When rhombohedral CoI₃ [R3̄, #148] is calculated with DFT-r2SCAN, the orientationally averaged effective hole mass (harmonic average) is 0.758 mₑ.
When triclinic AgZnPS₃O [P1, #1] is calculated with DFT-HSE06, the orientationally averaged effective hole mass (harmonic average) is 1.088 mₑ and the energy relative to the composition-weighted average of AgZnPO₄ and AgZnPS₄ in their I4̄ forms is 21.22 meV per atom.